First-principles data

compound  symmetry  case  theory  remark  result
trigonal KSrTlCl₆  P312, No. 149  -  DFT-LDA  -  m_e* 0.79 m₀
Sc2NS  R3m  -  HSE06 hybrid DFT  -  lowest q = 0 optical phonon frequency ν_opt (minus sign if imaginary) 224.0 1/cm
CaPdPtGa2  I-4m2  -  DFT (PBEsol)  -  basal-plane resistivity scaling figure of merit (ρ_0λ) 15.13 10⁻¹⁶ Ω m²; ρ_0 × λ (∥ c) 12.37 10⁻¹⁶ Ω m²; ν_VRH 0.346; aggregate compressional wave velocity V_P 4.025 km s⁻¹; S-wave velocity of the polycrystalline material 1.952 km s⁻¹; Debye characteristic temperature from elastic data 248.5 K
delta-Sb₂Te  -  +0.75% isotropic strain within the (10-10) plane  HSE06+D3(BJ)  -  cell volume per atom 29.8 Å^3/atom
rhombohedral NiRhAl₂  R3m, No. 160  -  DFT (PBEsol)  -  E_f -0.27 eV per atom
hexagonal Ti₂Ga  P6₃/mmc, No. 194  -  DFT (PBEsol)  -  density of electronic states g(E) within roughly 0.2 eV on either side of the Fermi level 1.152 states/eV per atom; Hill-averaged shear modulus G_H 69.28 GPa; aggregate Young's modulus Y (VRH) 176.7 GPa; C11 230.0 GPa; C12 114.1 GPa; C13 63.75 GPa
orthorhombic strontium dioxide (SrO₂)  Immm, No. 71  uniaxial ε_[100] = +2%, ε_⊥ = 0  HSE06 hybrid DFT  -  avg. NN distance r_NN 1.844 Å; d_min(O–first shell) 1.485 Å; longest O–neighbour distance in the first coordination sphere 1.485 Å
tetragonal CsLiTe  P4/nmm, No. 129  -  DFT (PBEsol)  -  static dielectric constant κ 8.8
tetragonal Na₂CuPS₄  I-42m, No. 121  -  HSE06 hybrid DFT  -  calculated E_g^dir 2.702 eV
CuAgB2S2Se2  C2  +0.8% biaxial strain in the (010) plane  r2SCAN meta-GGA  -  lowest q = 0 optical phonon frequency ν_opt (minus sign if imaginary) 39.96 1/cm; average electronic part of the relative permittivity 8.030; n_∞ (orientational average) 2.834
LiZrIrSi  F-43m  -  DFT (PBEsol)  -  E_f -0.84 eV per atom
Sr2CuAuO4  P4/mmm  -  MACE-MPA-0 (machine-learned potential)  -  E_f -1.73 eV per atom
trigonal CoNiCuAl₃  P3m1, No. 156  -1.6% isotropic strain within the (11-20) plane  r2SCAN meta-GGA  -  density of electronic states g(E) within roughly 0.2 eV on either side of the Fermi level 0.394 states/eV per atom; ħω_p (directional average) 5.025 eV; orientationally averaged ρλ figure of merit 12.02 10⁻¹⁶ Ω m²; strain-induced change in total energy 7.020 meV/atom; ⟨σ_∥⟩ (tension positive) -6.040 GPa
orthorhombic Hf₂CdN  Cmcm, No. 63  -  r2SCAN+rVV10  -  density of electronic states g(E) within roughly 0.2 eV on either side of the Fermi level 0.380 states/eV per atom
rhombohedral KSbTe₂  R-3m, No. 166  -  DFT (PBEsol)  -  E_f -0.51 eV per atom
cubic ScRuNiAl  F-43m, No. 216  -  DFT (PBEsol)  -  E_f -0.63 eV per atom
cubic LiTaRuPb  F-43m, No. 216  -  PBEsol on HSE06 bands + spin-orbit coupling  -  μ_n (directional avg., T = 300 K) 59.95 cm² V⁻¹ s⁻¹; one-third of the trace of the hole mobility tensor at room temperature 118.6 cm² V⁻¹ s⁻¹
hexagonal Ti₂CSi  P6₃/mmc, No. 194  (0001) biaxial strain, ε_∥ = +1.5%, ε_⊥ = 0  HSE06 hybrid DFT  -  density of electronic states g(E) within roughly 0.2 eV on either side of the Fermi level 0.289 states/eV per atom; strain-induced change in total energy 7.591 meV/atom; ⟨σ_∥⟩ (tension positive) 6.096 GPa
NaInSeTe  R3m  -  SG4  doubtful  orientationally averaged effective hole mass (harmonic average) 0.586 m₀
rhombohedral Ag₂ScInBr₆  R3, No. 146  -  r2SCAN meta-GGA  -  lowest q = 0 optical phonon frequency ν_opt (minus sign if imaginary) 35.17 1/cm; average electronic part of the relative permittivity 4.689; n_∞ (orientational average) 2.165
monoclinic TaMo₅  C2/m, No. 12  -  EAM (force field)  without LO-TO splitting  ω_max(Γ) 271 1/cm
tetragonal VPd₂Ag  P4/mmm, No. 123  -  PET-OMat-S (machine-learned potential)  without LO-TO splitting  ω_max(Γ) 248 1/cm
KRb3BeP2  R3m  -  r2SCAN meta-GGA  -  static dielectric constant κ 8.1
monoclinic Ge₃S₅Se  Cm, No. 8  +1% isotropic strain within the (001) plane  rVV10  -  cell volume per atom 21.2 Å^3/atom
monoclinic Zn₆SeTe₃S₂  C2, No. 5  -  DFT (PBEsol)  -  mass density 6.445 g cm⁻³; avg. NN distance r_NN 2.549 Å; a 6.605 Å; b 11.64 Å; unit-cell edge length c 6.586 Å; angle between the a and c axes of the conventional cell 110.8 °
Hf2Mn  I4/mmm  on the lattice of Ta2Mn  mBEEF  -  density of electronic states g(E) within roughly 0.2 eV on either side of the Fermi level 0.813 states/eV per atom; average Fermi velocity 3.885 10⁵ m/s
orthorhombic InTeS  Cmcm, No. 63  -  r2SCAN meta-GGA  -  cell volume per atom 26.7 Å^3/atom
trigonal TiPtTe₄  P-3m1, No. 164  -  rVV10  -  density of electronic states g(E) within roughly 0.2 eV on either side of the Fermi level 0.505 states/eV per atom; Hill-averaged shear modulus G_H 23.24 GPa; aggregate Young's modulus Y (VRH) 59.03 GPa; C11 100.8 GPa; C12 33.04 GPa; C13 24.49 GPa
tetragonal PdCuAl₂  P4/mmm, No. 123  -  rMS-RPBEl  -  density of electronic states g(E) within roughly 0.2 eV on either side of the Fermi level 0.209 states/eV per atom; average Fermi velocity 11.04 10⁵ m/s
InFeB2O6  R-3  +1% uniaxial strain along [11-20]  DFT (PBEsol)  not the ground state; without LO-TO splitting  ω_max(Γ) 1206 1/cm
tetragonal CeFeGe₃  I4mm, No. 107  at 7.5 GPa  PET-OMat-S (machine-learned potential)  -  lowest q = 0 optical phonon frequency ν_opt (minus sign if imaginary) 111.7 1/cm
Rh3PtGa2  P2/m  -  MACE-MPA-0 (machine-learned potential)  -  cell volume per atom 14.4 Å^3/atom